Computed values

Crystal	Space group	System	Theory	Remark	Result
cubic NiAl	Pm$\bar{3}$m	vacancy-assisted lanthanum migration, on the Al sublattice, in a pair with one Al vacancy	PBEsol on r2SCAN geometries	the same calculation in r2SCAN missed its lab check	Q at fixed vacancy concentration 1.26 eV
amorphous 2:1:2 indium-gallium-zinc oxide	-	O atom (bonded to 1 In, 1 Ga and 2 Zn at 1.88 to 2.25 Å), quenched sample no. 6, free of defects	r2SCAN with semicore states	such values missed their lab check; a learned potential made the glass	nuclear quadrupole coupling constant C_Q of ¹⁷O 3.24 MHz
a 6-atom Rh cluster on θ-TaN(0001), with a full layer of NH in the places of the next N	-	lowest form found, unreacted with the surface	GGA-PBEsol	the same calculation in r2SCAN+rVV10 missed its lab check; the intact adatom is only metastable; rests on an intact structure that is metastable against reacting with the surface; an idealized termination	binding energy per atom relative to isolated adatoms (positive = bound) 1.50 eV; adatom detachment energy (one atom, final state an isolated adatom) 2.20 eV
Hf$_{0.5}$Zr$_{0.5}$O$_{2}$ (polar orthorhombic Pca2₁) doped with Pr on 6.25% of the cation sublattice and charge-balanced by vacancies on 1.56% of O sites	-	at zero stress, single quasirandom Hf$_{15}$Zr$_{15}$Pr$_{2}$O$_{63}$ supercell without domain walls, tensor axes: 1 long axis, 3 along P (P = 0 in fluorite)	HSE06	not checked against measurements	piezoelectric tensor component e$_{33}$ -1.38 C m⁻²; piezoelectric tensor component e$_{31}$ -1.85 C m⁻²; piezoelectric tensor component e$_{32}$ -1.63 C m⁻²; piezoelectric tensor component e$_{15}$ -0.37 C m⁻²; piezoelectric tensor component e$_{24}$ 0.54 C m⁻²
intermediate in the aqueous cleavage of the Ge-Ge bond of Ge(OGeH3)(GeH3)2-GeH3 (a cluster model of germanium under its native oxide) by HF2⁻	-	3 further explicit waters, etchant at 1 mol/L, direct path with no adduct; at this point: with the bond broken and a new group on the center	B3LYP-D4/C-PCM	-	Ge–Ge distance to the leaving group 3.886 Å; new Ge–F bond length 1.859 Å; angle subtended at the central atom by the added group and the leaving group 170 degrees
Ta(NtBu)(NEt2)3 adsorbed on a free monolayer of WSe2	-	adsorbed as the whole molecule, 0.66 per square nanometre	r2SCAN+rVV10	-	surface distortion energy 0.00 eV; distortion energy of the adsorbate, E$_{dist}$,ads 0.04 eV; interaction energy between the deformed adsorbate and the deformed surface -1.01 eV; nonlocal vdW term of the adsorption energy -0.87 eV
HfO$_{2}$/SiO$_{2}$/Si(001)	-	Hf atom (bonded to 6 O at 1.95 to 2.47 Å; 2.5 Å from the defect's centre; 0.6 Å into the amorphous HfO2 from the SiO2/HfO2 interface nearest the channel's upper face) at an O vacancy (charge 0; 1.6 Å into the amorphous HfO2 from the SiO2/HfO2 interface nearest the channel's upper face) in a stack	PBEsol ΔSCF on HSE06 geometries	atoms' shifts narrowly missed their lab check; one small model of the interface; atoms move off their sites; the defect has rebonded away from its first site; without the defect, a final state kept from drawing electrons into an empty level; a final state kept from drawing electrons into an empty level; the frozen core made Hf's shifts 21% too large in test molecules	Hf 4f core-level shift relative to the same atom in the defect-free structure -0.65 eV; Hf 4f binding-energy shift excluding final-state screening, vs. the same atom with no defect -0.58 eV; final-state relaxation contribution to the Hf 4f BE shift vs. the same atom with no defect -0.07 eV
gaseous BH(iPr)2	-	name: diisopropylborane	binary-encounter-Bethe (BEB) theory on G0W0 levels//ωB97X-D3(BJ)	not checked against measurements	Maxwellian EII rate coefficient at kT_e = 2 eV 3.4e-16 m³/s; Maxwellian EII rate coefficient at kT_e = 3 eV 3.3e-15 m³/s; Maxwellian EII rate coefficient at kT_e = 5 eV 2.4e-14 m³/s; Maxwellian EII rate coefficient at kT_e = 10 eV 1.4e-13 m³/s
shorted MIM capacitor with a wurtzite Al$_{0.67}$Sc$_{0.33}$N(0001) dielectric and Mo(110) electrodes	-	8 cation planes thick, ordered alloy with zigzag chains of the rarer cation, bcc Mo strained to fit the film, abrupt single-domain model, with 1/3 H added for each outermost cation at its top interface, polarized toward the top interface	LDA on r2SCAN+rVV10 geometries	not checked against measurements	ΔΦ$_{Bn}$ (top interface, vs. stoichiometric interface) -0.02 eV
wurtzite GaN	-	defect pair of substitutional boron on the gallium site and substitutional magnesium on the gallium site, charge 0, spin 1/2, about C1 symmetry, nucleus: Mg with 4 N at 2.03 to 2.13 Å, part of the defect, 3.81 Å from the atom with the most spin	r2SCAN on HSE06 geometries	-	e²qQ/h for ²⁵Mg 4.70 MHz; Voronoi spin population of the atom 0.000 electrons
gaseous WOCl4(AsH3)	-	name: (arsine)tetrachlorooxotungsten	CCSD(T)//ωB97X-D3(BJ)	not checked against measurements	ionization energy without geometry relaxation 10.37 eV; electron affinity at the fixed neutral geometry 3.24 eV; adiabatic electron affinity (EA_a) 3.53 eV; E(neutral) − E(anion) at the anion's equilibrium geometry 3.69 eV
substitutional zinc (Zn_Hf) near the interface in an amorphous HfO$_{2}$-on-In$_{3}$GaZn$_{2}$O$_{8}$ stack, both layers amorphous	-	1.7 Å from interface 2 in a-HfO$_{2}$, coordinated by 6 O	r²SCAN	one site in one model; involves a charge at which the stack's own anions bond to each other; the same calculation in HSE06 missed its lab check	effective correlation energy U (negative for negative-U behavior), charge state 0 0.70 eV
reaction Ru(CH2CHCHCH2)(PhEt)* → Ru(CH2CHCHCH2)* + PhEt* on Ru(0001) precovered with 5.0 O per nm²	-	1.59 nm² cell, PhEt: ethylbenzene	optB88-vdW//rev-vdW-DF2	the same calculation in rev-vdW-DF2 missed its lab check on clean surfaces' barriers; a pose with a barely broken bond is lower; an adsorbed state may be short-lived	activation barrier relative to the adsorbed reactant 0.14 eV
bare W(110) surface	-	reaction C5H5* → C5H4* + H* (ligand's decomposition on a metal; following CpH → C5H5* + H), periodic surface cell, 1.13 nm²	r2SCAN+rVV10	-	ZPE correction to the barrier -0.19 eV; zero-point vibrational contribution to the energy of reaction -0.13 eV
amorphous 1:3:2 indium-gallium-zinc oxide	-	Ga atom (neighbours O at 1.85, 1.85, 1.85 and 1.87 Å; nearest metal Zn at 3.10 Å; 3.13 Å from the defect) at interstitial H (charge +1; as a hydroxyl; nearest metals Ga at 2.4 Å, Zn at 2.6 Å, In at 3.0 Å, Ga at 3.1 Å and Zn at 3.3 Å)	r²SCAN	not checked against measurements; a learned potential made the glass; without the cell's charged background, about 0.2 eV higher per unit of positive charge; with the core hole its sign may differ	initial-state contribution to the Ga 1s binding energy shift from the average over Ga atoms in the defect-free film 0.35 eV; initial-state gallium 1s core-electron binding energy minus that of the same atom without the defect 0.60 eV
α-Ga$_{2}$O$_{3}$:Hf (R-3c) with 1.56% of Ga replaced by Hf (6.5 × 10^20 cm^-3)	-	periodic dopants in the neutral charge state, lattice vectors of the r2SCAN-relaxed undoped host, spin-orbit effects omitted	r²SCAN	the same calculation in HSE06 missed its lab check	rigid-band conductivity effective mass of the pure host at the same free-electron density 0.374 m₀; unscreened free-carrier plasma energy from rigid filling of the undoped host's conduction bands to the same electron concentration 1.55 eV
rhombohedral LaAlO$_{3}$	R$\bar{3}$c	substitutional vanadium on the aluminum site, ground-state structure at each charge state q	HSE06	rough, as the host's stress is far from linear; the supercell may bias an open shell's anisotropy; not checked against measurements	(+2/+1) charge transition level above the VBM at -1.5% hydrostatic volume change 1.630 eV; (+2/+1) charge transition level above the VBM at +1.5% hydrostatic volume change 1.591 eV; ε(+2/+1) − E$_{VBM}$ at +2% biaxial (001) strain 1.464 eV; thermodynamic transition level (+2/+1) relative to the valence band maximum, uniaxial stress along [100] giving -1% strain, energetically preferred orientation 1.527 eV; thermodynamic transition level (+2/+1) relative to the valence band maximum, uniaxial stress along [100] giving +1% strain, energetically preferred orientation 1.555 eV
abstraction reaction Pt(CH$_{3}$)$_{2}$(CO)$_{2}$ + OH → Pt(CH$_{2}$)(CH$_{3}$)(CO)$_{2}$ + H$_{2}$O in the gas phase	-	-	ωB97X-D3(BJ)	-	q$_{Hirshfeld}$(Pt) in product 1 0.25 e; length of the new oxygen–hydrogen bond in the second reaction product 0.96 Å; MBO of the newly formed O–H bond in product 2 1.00; Hirshfeld partial charge q(O) in the second product -0.33 e
initially bare Cu2O(111), after adsorbing 7.3 HCl per nm²	-	1.24 nm² cell	r2SCAN+rVV10	a rebuilt layer, which a real surface needn't reach	mean Bader charge before modification of surface O bonded to 1 H of the added atoms -1.11 e; Q$_{Bader}$ (mean, after modification) of surface O bonded to 1 added H -1.19 e; starting mean length of the surviving O–Cu back bonds at surface O to which 1 added H will be bonded 1.824 Å; mean interatomic distance along intact O–Cu back bonds in the modified surface, for surface O binding 1 added H 1.869 Å
cubic GaP	-	defect pair of substitutional magnesium on the gallium site and a vacant phosphorus site, charge -1, spin 1/2, about Cs symmetry, nucleus: Ga with 3 P at 2.38 to 2.41 Å, with the most spin	DD-PBE0 on HSE06 geometries	-	Voronoi spin population of the atom 0.348 electrons
amorphous indium zinc oxide with an atomic In:Zn ratio of 5:1	-	O atom (bonded to 4 In at 2.12 to 2.35 Å), quenched sample no. 7, free of defects	LAK on r2SCAN geometries	such values missed their lab check; a learned potential made the glass	nuclear quadrupole coupling constant C_Q of ¹⁷O 1.86 MHz
(Y, P)-codoped t-Hf$_{0.5}$Zr$_{0.5}$O$_{2}$ (P42/nmc) with dopants on 3.12% and 3.12% of cation sites, respectively	-	zero pressure, one Hf$_{15}$Zr$_{15}$YPO$_{64}$ SQS	r2SCAN+rVV10	-	Q$_{Bader}$(Y), mean 2.26 e; Q$_{Bader}$(Hf), mean 2.74 e; Q$_{Bader}$(Zr), mean 2.70 e; Q$_{Bader}$(P), mean 3.86 e; Q$_{Bader}$(O), mean -1.37 e
reaction NiCp2* → Ni(cyclo[CCHCHCHCH])(Cp)* + H* on Ni/Si-terminated NiSi(010) (axes b < a < c)	-	-	optB88-vdW//rev-vdW-DF2	this method puts whole depositions too far uphill; an adsorbate's ring lies on the surface, and has nearly left its metal	reaction energy for separately adsorbed reactants and products -1.60 eV
rutile GeO$_{2}$ (P42/mnm) with Zr at 4.17% of the Ge positions and a dopant density of 1.5 × 10²¹ /cm³	-	periodic dopants in the neutral charge state, lattice vectors of the r2SCAN-relaxed undoped host, spin-orbit effects omitted	LAK on r2SCAN geometries	the same calculation in HSE06 missed its lab check	computed change in the gap between the host-like VBM and CBM on doping 0.240 eV
monoclinic HfO$_{2}$	P2$_{1}$/c	defect pair of substitutional silicon on the hafnium site and an interstitial copper atom, charge state +2, C1 symmetry	RPBE at r2SCAN's lattice	-	length of the shortest Si–O bond at the defect center 1.675 Å
lone Na atom adsorbed on H-covered Si(100)-2×1 (two H per dimer, one on each Si atom)	-	-	rev-vdW-DF2	the same calculation in r2SCAN+rVV10 missed its lab check on barriers	adatom migration barrier for hopping in the most favourable direction 0.099 eV; ΔE$_{hop}$, second easiest direction 0.342 eV
alpha-quartz SiO$_{2}$	-	interstitial iridium atom, charge 0, spin 1/2, about C1 symmetry, nucleus: Si with 4 O at 1.64 to 2.03 Å and 1 Ir at 2.25 Å, 2.25 Å from the atom with the most spin	HSE06	the isotropic part lacks core polarization	A$_{iso}$(²⁹Si) 34.3 MHz; anisotropic part b of the silicon-29 hyperfine interaction (where A∥ = a + 2b) 0.82 MHz
amorphous indium gallium oxide with an atomic In:Ga ratio of 3:1	-	In atom (bonded to 5 O; to 6 O without the defect; 3.60 Å from the defect) at interstitial H (charge -1; as a hydroxyl; nearest metals In at 2.5 Å, In at 2.5 Å, In at 2.8 Å, In at 3.0 Å and In at 3.3 Å)	LAK on r2SCAN geometries	such values missed their lab check, which had only other elements; a learned potential made the glass; it may ionize in a larger cell; metals trap two of the electrons, and in HSE06 such forms are almost never as stable as charge +1; includes a lasting rearrangement of the glass; the sign means little, as η is near 1	¹¹⁵In quadrupolar coupling constant C_Q 137 MHz
monolayer puckered GeS (free-standing) containing Sn_Ge	-	-	HSE06	the defect holds the carrier little better than the perfect sheet does; such values missed their lab check	(0/-) CTL below the CBM -0.24 eV; (-/2-) CTL below the CBM -0.54 eV
amorphous indium gallium oxide with an atomic In:Ga ratio of 1:2	-	O atom (bonded to 1 In and 2 Ga; 2.96 Å from the defect) at an O vacancy with one H 3.6 Å away (charge -1; as H on metal; the missing O was bonded to 1 In and 2 Ga; the metals nearest to the vacant site are In at 1.5 Å, Ga at 1.7 Å, In at 2.5 Å, Ga at 3.0 Å and Ga at 3.3 Å)	r²SCAN	not checked against measurements; a learned potential made the glass; metals trap two of the electrons, and in HSE06 such forms are almost never as stable as charge +1; without the cell's charged background, about 0.2 eV higher per unit of positive charge; with the core hole its sign may differ	initial-state contribution to the O 1s binding energy shift from the average over O atoms in the defect-free film -0.42 eV; initial-state oxygen 1s core-electron binding energy minus that of the same atom without the defect 0.20 eV
encounter complex in the gas-phase protolytic reaction of Mo(NH$_{2}$)$_{2}$F$_{4}$ with NH$_{3}$ yielding Mo(NH$_{2}$)$_{3}$F$_{3}$ and HF	-	multiplicity = 1	PW6B95-D3(BJ)//ωB97X-D3(BJ)	not checked against measurements	298 K enthalpy referenced to the isolated reactants -62.6 kJ/mol
SrF2(111)	-	reaction Sr* + en(g) → Sr(en)* (en = ethylenediamine) at a top Sr atom (originally bonded to 7 F), 1.29 nm² cell	ωB97M-V//r2SCAN+rVV10	not checked against measurements	ΔE$_{rxn}$ for the ligand-uptake step -0.89 eV